[DFT-PBE] trigonal ScInGa₂O₆(101̄0) (No. 164), 11.5 Å thick (remark: doubtful: it includes the strain energy of another functional's geometry): E_surf = 0.85 J/m²
[DFT-PBEsol] B2 YCu(110), 14.5 Å thick: E_surf = 1.20 J/m²
[DFT (r2SCAN)] ferroelectric orthorhombic HfO₂(100), 7.8 Å thick (remark: doubtful: it includes the strain energy of another functional's geometry): E_surf = 1.54 J/m²
[PET-OMat-S (machine-learned potential)] Ti2HfCN2 (Imm2), (010) surface, 8.7 Å film: E_surf = 1.25 J/m²
[vdW-DF] trigonal Pb₃C₂Ge(112̄0) (No. 156), 8.0 Å thick (remark: doubtful: it includes the strain energy of another functional's geometry): E_surf = 0.49 J/m²
[DFT (r2SCAN)] hexagonal NaBeAs(112̄0) (No. 194), 9.6 Å thick: E_surf = 0.91 J/m²
[DFT-PBEsol] trigonal Ti₄Al₂CN(101̄0) (No. 164), 10.4 Å thick: E_surf = 2.83 J/m²
[MACE-MPA-0 (machine-learned potential)] orthorhombic ordered Ta₀.₅Nb₀.₅(100) (No. 65), 9.8 Å thick: E_surf = 2.36 J/m²
[PET-OMAD-S (machine-learned potential)] orthorhombic ordered Sc₀.₈Al₀.₂N(010) (No. 71), 6.7 Å thick: E_surf = 1.25 J/m²
[optB88-vdW] orthorhombic ordered W₀.₆Mo₀.₄(010) (No. 69), 8.9 Å thick (remark: doubtful: it includes the strain energy of another functional's geometry): E_surf = 3.23 J/m²
[CHGNet 0.3.0 (machine-learned potential)] orthorhombic FeNiB₂(010) (No. 38), 7.1 Å thick: E_surf = 1.56 J/m²
[DFT (LDA)] orthorhombic HfW(100) (No. 65), 11.7 Å thick (remark: doubtful: it includes the strain energy of another functional's geometry): E_surf = 2.62 J/m²
[DFT-PBE] hexagonal RhCo(112̄0) (No. 187), 4.0 Å thick: E_surf = 2.25 J/m²
[AM05] orthorhombic BiNbTe₄(110) (No. 74), 5.7 Å thick (remark: doubtful: it includes the strain energy of another functional's geometry): E_surf = 0.19 J/m²
[PBE+D3] LiAsSe2 (C2/m), (110) surface, 5.4 Å film (remark: doubtful: it includes the strain energy of another functional's geometry): E_surf = 0.26 J/m²
[optB88-vdW] Ta (Im-3m), (110) surface, 9.3 Å film (remark: doubtful: it includes the strain energy of another functional's geometry): E_surf = 2.54 J/m²; vs measured: Ta (bcc, Im-3m): mean surface energy = 2.8 J/m²